Simulation summary

Formula & Symmetry & Theory & Result \\
\hline
Rb3Cs3Cd6AsP5 & P31m, #157 & r²SCAN & hole mass (harmonic mean over directions) 0.121 m_e \\
WIr2Co & Ama2, #40 & GGA-PBEsol & formation energy -0.27 eV/atom \\